Calculated properties

| Formula | Space group | System | Method | Result |
|---|---|---|---|---|
| Sc2InN3 | Pmmn | (010) surface, 9.1 Å film | EV93 | electron affinity 2.1 eV |
| Ba<sub>3</sub>Ti<sub>2</sub>MnO<sub>9</sub> | P-3m1 | neutral Li<sub>i</sub> defect, 45-atom cell | vdW-DF2 | net spin moment of the cell 9.979 μB; largest spin moment on one atom 3.409 μB |